AlGa<sub>2</sub>N<sub>2</sub>Sb in P3m1
functional: DFT-LDA
remark: without LO-TO splitting
top zone-centre optical mode: 666 cm-1

O<sub>6</sub>SnSr<sub>2</sub>Ti in I4/m
functional: DFT (PBEsol)
remark: without LO-TO splitting
top zone-centre optical mode: 784 cm-1

AlInO3 in R3c
functional: DFT-LDA
average volume per atom: 9.9 A^3/atom

BaHg2SnO5 in P3m1
functional: PBE+D3
remark: doubtful
electronic density of states near the Fermi level (within about 0.2 eV): 0.107 states/eV per atom